Computed values

* AlAs (space group F4̄3m), [112̄] shear on (111) at fixed hydrostatic p = 4 GPa, other σij relaxed, σ and ε taken with respect to the unsheared state at p: RPBE τ_true(γ = 1.4%) 0.44 GPa, τ_true(γ = 3.5%) 1.06 GPa, τ_true(γ = 7%) 1.98 GPa, τ_true(γ = 10.5%) 2.74 GPa, τ_true(γ = 14%) 3.37 GPa, τ_true(γ = 17.5%) 3.87 GPa
* gaseous SnClI3, name: chlorotriiodotin: binary-encounter-Bethe (BEB) theory on G0W0 levels//ωB97X-D3(BJ) (remark: not checked against measurements) total ionisation cross section σ_ion for 100 eV electrons 20.8 Å², total ionisation cross section σ_ion for 200 eV electrons 15.1 Å², total ionisation cross section σ_ion for 500 eV electrons 8.23 Å², total ionisation cross section σ_ion for 1000 eV electrons 4.84 Å²
* gas-phase dissociative electron attachment e⁻ + PdF(hfac) → Pd(hfac)⁻ + F, hfac: hexafluoroacetylacetonato: ωB97M-V//ωB97X-D3(BJ) (remark: not checked against measurements) Eth (thermochemical, 0 K) 1.29 eV
* unmodified HfO₂(001) in the monoclinic phase, ordered monolayer of the phosphonic acid C7H9O3P (R-PO(OH)2 → RPO3H* + H*, R = benzyl, H* on a surface anion), packing density 3.79 molecules/nm², 2 per supercell: optB88-vdW on rev-vdW-DF2 geometries (remark: not checked against measurements; the surface may rebuild to a lower form; includes a rearrangement of the surface) ΔE_rxn per molecule (vs uncoated surface + gas, negative if favourable) -4.01 eV
* reaction Ni(CO)4(g) → Ni(s) + 2 C(s) + 2 CO2(g): r2SCAN+rVV10//rev-vdW-DF2 (remark: this method missed its lab check, putting depositions too far uphill) electronic energy of reaction -2.35 eV, free energy change of the reaction at 200 °C, 1 bar of each gas -2.49 eV, free energy change of the reaction at 300 °C, 1 bar of each gas -2.53 eV, free energy change of the reaction at 400 °C, 1 bar of each gas -2.57 eV
* a-SiO₂ (4.1 OH/nm²), band of the bend of OH bonded to Si (mixed with the Si-O stretch of OH bonded to Si; motion of the slab's own bonds; the lower in wavenumber of 2 such; one mode per cell) at the reacting site after the step O-H* + Si(nPr)(OMe)3 → O-Si(OMe)3* + C3H8, in-plane cell area of 1.5 nm²: GGA-PBEsol (remark: not checked against measurements; one small patch, and a learned potential made the glass; the product may have lower forms) out-of-plane IR intensity per cell 15 km/mol
* BHF* on Rh(100): optB88-vdW//rev-vdW-DF2 (remark: the same calculation in rev-vdW-DF2 missed its lab check; some starts fell apart, so it may be short-lived) formation energy relative to BH₃(g), HF(g) and H₂(g) -2.40 eV
* (0001)-oriented α-Al₂O₃ with its surface hydroxylated to 15.3 bridging OH per nm², Si atom (in C4H10O2Si; bonded to 2 O, and to 2 O of the surface) of the adsorbed product of the step O-H* + O-Si(OEt)3* → (O)2Si(OEt)2* + EtOH (earlier: Si(OEt)4 binds at O-H and loses OEt as EtOH), adsorbate coverage of 0.73 per nm²: PBEsol ΔSCF on r2SCAN+rVV10 geometries (remark: its lab check passed, but had no case like this; the product may have lower forms) BE(Si 2p3/2) relative to E_vac of the surface prior to adsorption (single-line experimental calibration) 106.24 eV
* Bi at the Σ19 (116)[11̄0] symmetric tilt grain boundary in bcc Mo, area per solute atom of 0.61 nm²: GGA-PBEsol (remark: only its sign in r2SCAN was checked against measurements) Rice-Wang change in work of separation per solute atom, solute at its most stable site on either fracture surface (negative if embrittling) -2.52 eV
* unsupported (0001) nanosheet of 6 cation layers taken from the wurtzite polymorph of ZnO (P6_3mc), (2×2) surface cell, OH⁻ on the positive face and H⁺ on the negative face, 4 of each added per 36 Å²: LDA on r2SCAN+rVV10 geometries (remark: not checked against measurements; unsure, as the film's gap is nearly or fully closed in r2SCAN+rVV10; without spin, though a triplet is lower in r2SCAN+rVV10; includes the effect of the field from its faces' net charge) surface excess energy per unit area relative to the parent crystal and gaseous H₂O at 0 K, averaged over both sides 1.038 J/m2, energy relative to bulk wurtzite (P63mc) and isolated H₂O at 0 K 195.3 meV per cation
* NiAl (space group Pm3̄m), N at a vacancy of Ni near Ni on Al's site: r2SCAN + defect scattering theory (remark: not checked against measurements) dilute-limit defect resistivity per at.% 17.5 μΩ cm per at.%
* OsSi (space group Pm3̄m), O at an interstitial site next to a Si-site vacancy (Oᵢ–V_Si): r²SCAN (remark: not checked against measurements) formation energy relative to the O_Si substitution -0.32 eV, formation energy relative to the most stable O site in the extreme Os-rich limit, where a native defect has zero formation energy 0.29 eV, formation energy relative to the most stable O site in the extreme Si-rich limit, where a native defect has zero formation energy 3.48 eV, ΔEf relative to the most stable O site (midpoint chemical potentials) 1.89 eV
* β-Si₃N₄(0001) surface terminated with 6.0 NH₂ and 6.0 NH per nm², band of the antisymmetric N-H stretch of weakly hydrogen-bonded NH2 bonded to Si (one mode per cell) at the reacting site after the step N-H* + RuCp2 → N-Ru(C5H5)* + CpH, in-plane cell area of 1.5 nm²: rev-vdW-DF2 (remark: not checked against measurements; the product may have lower forms) out-of-plane IR intensity per cell 10 km/mol
* H/Si(100)-(2×1) with one H at each end of every dimer, reaction Si-H* + BMe3 → Si-BMe2* + CH4 (ligand exchange on a hydrogen-ended surface), in-plane supercell area of 1.18 nm²: HSE06-D3(BJ)//r2SCAN+rVV10 with a ωB97M-V cluster correction (remark: not checked against measurements) E(TS) − E(adsorbed reactants) 1.19 eV, E(TS) − E(separated reactants) 0.85 eV, back-reaction barrier from the surface-bound products 1.18 eV, effective activation barrier E_eff (maximum height of any state above any preceding state, desorption included) 1.19 eV
* Cl at the Σ13 (31-40)[0001] symmetric tilt grain boundary in hcp Ru, substituting on the most open Ru site, one solute atom per 0.83 nm²: r²SCAN (remark: this method missed its lab check) solute binding energy relative to a substitutional site in bulk Ru, negative if bound -1.68 eV
* zinc-blende Si₀.₅Ge₀.₅ (space group F4̄3m), Cr replacing Si (CrSi), an ordered alloy, charge 0, spin 1, about Td symmetry, nucleus: Si with 4 Ge at 2.40 Å, 7.86 Å from the atom with the most spin, mean of 12 alike: HSE (remark: may be spin-contaminated) local spin population from Voronoi analysis -0.011 electrons, s-projected spin magnetization within the atom's PAW sphere -0.001 electrons, PAW-sphere p spin population of the atom -0.004 electrons